{"formula": "CoNi2Ru", "sg": "R-3m, #166", "case": "(10-10)-oriented surface, 6.6 Å thick film", "xc": "GGA-PBEsol", "DOS within ~0.2 eV of E_F [states/eV per atom]": 1.579, "spin polarisation of the electronic states near the Fermi level [%]": -39.02, "highest spin moment of any atom [μ_B]": 1.899}
{"formula": "AlGaMgSe3Te", "sg": "P1, #1", "xc": "SCAN+rVV10", "remark": "doubtful: the cell isn't fully relaxed", "calculated VBM–CBM gap [eV]": 2.32}
{"formula": "Co4NiPd", "sg": "Amm2, #38", "case": "(110)-oriented surface, 5.4 Å thick film", "xc": "r²SCAN", "E_vac − E_F [eV]": 4.49}
{"formula": "Pt7Si2Zr", "sg": "I4/mmm, #139", "xc": "HSE", "DOS within ~0.2 eV of E_F [states/eV per atom]": 0.172}
{"formula": "ScZrGa4", "sg": "Imm2", "case": "(010) surface, 9.8 Å film", "xc": "rev-vdW-DF2", "E_vac − E_F [eV]": 4.50}
{"formula": "HfPdZn4", "sg": "P6/mmm", "xc": "HISS", "DOS within ~0.4 eV of E_F [states/eV per atom]": 0.238}
{"formula": "ordered Sn0.4375Si0.5625", "sg": "Cm, #8", "case": "neutral antisite tin on the silicon sublattice (site 2 of 9), cell size N_atoms = 48", "xc": "HSEsol", "calculated energy separation between the highest filled and lowest empty states [eV]": 0.000}
{"formula": "Pt4Se5Te5Ti", "sg": "P3m1, #156", "case": "substitutional sulfur impurity at the tellurium site (site 2 of 5), sublattice concentration 1/15", "xc": "r²SCAN+D3(BJ)", "a [Å]": 3.834, "lattice constant c [Å]": 27.64, "mean dopant–neighbour distance over the 3 closest atoms [Å]": 2.419, "ΔV_atom/V_atom [%]": -1.055}
{"formula": "AgCu2GaS4", "sg": "I-42m", "case": "Cl substituting for S, 1 in 16", "xc": "GGA-PBEsol", "DOS within ~0.4 eV of E_F [states/eV per atom]": 0.564}
{"formula": "rubidium trichlorostannate (RbSnCl3)", "sg": "P2_1/m, #11", "case": "(100)-oriented surface, 16.5 Å thick film", "xc": "GGA-PBEsol", "conduction band minimum below the vacuum level [eV]": 2.82}
{"formula": "LiSe2TlZn", "sg": "C2/m, #12", "case": "(010)-oriented surface, 4.1 Å thick film", "xc": "HSE12+SOC", "calculated VBM–CBM gap [eV]": 3.14}
{"formula": "AuSnBi2", "sg": "Pmmn", "xc": "PBEsol+D3(BJ)", "remark": "doubtful: it includes the strain energy of another functional's geometry", "E_f [eV/atom]": 0.01}